| Compound | Symmetry | Functional | G [GPa] | E-modulus [GPa] |
|---|---|---|---|---|
| Ca2Ni3Rh | R-3m | DFT-PBEsol | 54 | 140 |
| La2ZnPtO6 | P21/c | DFT-r2SCAN | 55 | 148 |
| orthorhombic LaNa$_2$Ge$_4$ | Immm | DFT-r2SCAN | 24 | 60 |
| PbSi7 | P-43m | r²SCAN+rVV10 | 54 | 134 |
| trigonal InTe$_2$ | P$\bar{3}$m1 | r²SCAN+rVV10 | 15 | 40 |
| hexagonal InY$_2$Se | P6$_3$/mmc | DFT-r2SCAN | 34 | 87 |
| trigonal Mg$_2$CaP$_2$ | P$\bar{3}$m1 | DFT-r2SCAN | 46 | 110 |
| monoclinic MoIn$_{31}$Te$_{16}$S$_{32}$ | Cm | r²SCAN+rVV10 | 13 | 32 |
| tetragonal BeZnSi$_2$N$_4$ | I$\bar{4}$ | DFT-r2SCAN | 151 | 370 |
| In31GeN32 | Pm-3m | DFT-r2SCAN | 107 | 270 |
| NaEuOsH6 | F-43m | DFT-r2SCAN | 30 | 75 |
| Cu2CdGeTe3S | Cm | r²SCAN+rVV10 | 24 | 63 |